{"formula": "TlMo₃Te₃", "sg": "P6₃/m, #176", "case": "(0001) facet, 9.2 Å thick film", "xc": "DFT-PBEsol", "ionisation energy [eV]": 4.5}
{"formula": "cinnabar-type mercuric telluride", "case": "(10-10) facet, 9.6 Å thick film", "xc": "DFT-PBE", "ionisation energy [eV]": 4.8, "lab value": "HgTe (F-43m): ionisation energy 5.5 eV (photoelectric threshold)"}
{"formula": "HfTiO₄ (hafnium titanate)", "sg": "C2/m, #12", "case": "(001) facet, 21.6 Å thick film", "xc": "DFT-r2SCAN", "ionisation energy [eV]": 6.5}
{"formula": "beta-silicon nitride", "sg": "P6₃/m, #176", "case": "(0001) facet, 7.3 Å thick film", "xc": "DFT-PBE", "ionisation energy [eV]": 5.8}
{"formula": "AgSrSF", "sg": "P4/nmm, #129", "case": "(100) facet, 8.1 Å thick film", "xc": "HSE06@PBE", "ionisation energy [eV]": 4.6}
{"formula": "monoclinic gallia", "case": "(100) facet, 6.0 Å thick film", "xc": "revPBE+D3(BJ)", "ionisation energy [eV]": 6.9}
{"formula": "HfSnO₄", "sg": "Cmmm, #65", "case": "(100) facet, 10.2 Å thick film", "xc": "DFT-PBEsol", "ionisation energy [eV]": 7.3}
{"formula": "GeSiO₄", "sg": "P2₁/c, #14", "case": "(001) facet, 9.4 Å thick film", "xc": "HSE06@PBE", "ionisation energy [eV]": 8.5}
{"formula": "WSSe", "sg": "P-3m1, #164", "case": "2D slab, 2L", "xc": "SCAN", "ionisation energy [eV]": 5.9}
{"formula": "hexagonal zinc metatitanate", "case": "(0001) facet, 4.6 Å thick film", "xc": "DFT-PBEsol", "ionisation energy [eV]": 6.0}
{"formula": "monoclinic AlGaO₃", "case": "(100) facet, 11.5 Å thick film", "xc": "DFT (LDA)", "ionisation energy [eV]": 7.1}
{"formula": "Sb₂OS₂ (antimony oxysulfide)", "case": "2D slab", "xc": "DFT-r2SCAN", "ionisation energy [eV]": 5.6}
{"formula": "SnSi2", "sg": "P-3m1", "case": "(11-20) surface, 6.2 Å film, hydrogen-capped", "xc": "DFT-HSE06", "ionisation energy [eV]": 5.3}
{"formula": "Ga₂AlB₃N₆", "sg": "Cm, #8", "case": "(010) facet, 4.3 Å thick film", "xc": "HSE03", "ionisation energy [eV]": 5.5}
{"formula": "anti-PbCl2-type rubidium sulphide", "case": "(010) facet, 5.0 Å thick film", "xc": "PBE+D3", "ionisation energy [eV]": 1.8}
{"formula": "Ga₂In₄TeSe₅", "sg": "Cm, #8", "case": "2D slab, 2L", "xc": "PBE+D3(BJ)", "ionisation energy [eV]": 5.5}